Calculated properties

PBEsol gives the band of the rock of CH3 bonded to Si (mixed with the rock of CH3 bonded to Ru and Si; the higher in wavenumber of 2 such; one mode per cell) at the reacting site before the step SiMe3* → SiMe2* + Me* (earlier: SiMe3(NMe2) dissociates at its bond to NMe2) on bare Ru(0001) (1.0 nm² cell) (remark: not checked against measurements) an infrared band strength per cell for out-of-plane polarisation of 0.0 km/mol.

r²SCAN+rVV10 gives the band of the antisymmetric deformation of CH3 bonded to C (2 modes per cell) at the reacting site before the step O-Ru(EtCp)* + N2H4 → O-Ru(NHNH2)* + EtCpH (earlier: Ru(EtCp)(dmpd) binds at O-H and loses dmpd as Hdmpd; dmpd = 2,4-dimethylpentadienyl) on α-cristobalite SiO2(101) with 4.9 single silanols per nm² (1.6 nm² cell) (remark: not checked against measurements) an infrared band strength per cell for out-of-plane polarisation of 5.3 km/mol.

rev-vdW-DF2 gives the band of the rock of SiH2 bonded to N and O (one mode per cell) at the reacting site before the step O-H* + O-SiH2(NEt2)* → (O)2SiH2* + HNEt2 (earlier: SiH2(NEt2)2 binds at O-H and loses NEt2 as HNEt2) on amorphous InGaZnO₄ with a surface OH density of 6.9 nm⁻² (1.2 nm² cell) (remark: not checked against measurements; one small patch, and a learned potential made the glass) an infrared band strength per cell for out-of-plane polarisation of 13 km/mol.

PBEsol gives the band of the Si-H stretch of SiH bonded to three Si (2 modes per cell) beside the reacting site before the step SiH2Cl2(g) → SiHCl2* + H* (at two neighbouring top atoms (bare Si and bare Si)) on H-terminated Si(111) (apart from the reaction site) (1.2 nm² cell) (remark: not checked against measurements) an infrared band strength per cell for out-of-plane polarisation of 21 km/mol.

PBEsol gives the band of the skeletal bend at N bonded to two C, Hf and Si (mixed with the skeletal bend at Si bonded to two C, N and O; one mode per cell) at the reacting site after the step SiMe2(NMe2)2 → SiMe2(NMe2)* + NMe2* on bare monoclinic HfO2(-111) (1.3 nm² cell) (remark: not checked against measurements; the product may have lower forms) an infrared band strength per cell for out-of-plane polarisation of 3.1 km/mol.

r²SCAN+rVV10 gives the band of the skeletal bend at CH bonded to two C and two Mo (mixed with the skeletal bend at C bonded to two C and two Mo; the higher in wavenumber of 2 such; one mode per cell) at the reacting site after the step C5H5* → C5H4* + H* (earlier: Cp is adsorbed alone) on clean (110) surface of molybdenum (1.1 nm² cell) (remark: not checked against measurements; the product may have lower forms) an infrared band strength per cell for out-of-plane polarisation of 0.3 km/mol.

PBEsol gives the band of the bend of OH bonded to two Zr (the highest in wavenumber of 4 such; 4 modes per cell) on hydroxylated (001)-oriented monoclinic ZrO₂ surface with 7.5 × 10¹⁴ bridging OH/cm² (1.1 nm² cell) (remark: not checked against measurements) an infrared band strength per cell for out-of-plane polarisation of 6.1 km/mol.

r²SCAN+rVV10 predicts that the band of the O-H stretch of weakly hydrogen-bonded OH bonded to Ge and Hf (one mode per cell) at the reacting site after the step O-H* + HfCl4 → O-HfCl3* + HCl on Ge(100)-(2×1) with 0.5 ML OH and 0.5 ML H (one of each on every dimer, OH all on one side of the row) (1.3 nm² cell) (remark: not checked against measurements; the product may have lower forms) has an infrared band strength per cell for out-of-plane polarisation of 23 km/mol.

r²SCAN+rVV10 gives the band of the Mo-F stretch of F bonded to Al and Mo (the 3rd highest in wavenumber of 3 such; one mode per cell) at the reacting site after the step MoF6 → MoF5* + F* on clean (111) surface of aluminum (1.1 nm² cell) (remark: not checked against measurements; the product may have lower forms) an infrared band strength per cell for out-of-plane polarisation of 1.3 km/mol.

PBEsol gives the band of the symmetric N-C stretch of CH3 bonded to N (the higher in wavenumber of 2 such; 3 modes per cell) at the reacting site after the step Hf(NMe2)4 → Hf(NMe2)3* + NMe2* on bare AlN(10-10) (0.9 nm² cell) (remark: not checked against measurements; the product may have lower forms; rough, from few k-points) a sum of the two in-plane components of the infrared intensity per cell of 210 km/mol.

rev-vdW-DF2 gives the band of the Si-N stretch of NH bonded to Ga and Si (mixed with the skeletal bend at Si bonded to three C and N; one mode per cell) at the reacting site after the step N-H* + SiMe3(NMe2) → N-SiMe3* + HNMe2 on GaN(101̄0) with all Ga on-top sites singly occupied by NH₂ and all N on-top sites by H (1.0 nm² cell) (remark: not checked against measurements; the product may have lower forms) an infrared band strength per cell for out-of-plane polarisation of 100 km/mol.

PBEsol gives the band of the bend of CH bonded to two C and Ru (mixed with the C-C stretch of CH bonded to two C and Ru; the 4th highest in wavenumber of 7 such; 2 modes per cell) at the reacting site after the step Ru(chd)(CO)3 → Ru(chd)(CO)2* + CO (chd = 1,3-cyclohexadiene) on (0001)-oriented α-Al₂O₃ with a hydroxylated surface (15.3 bridging OH sites/nm²) (1.4 nm² cell) (remark: not checked against measurements; the product may have lower forms) an infrared band strength per cell for out-of-plane polarisation of 2.3 km/mol.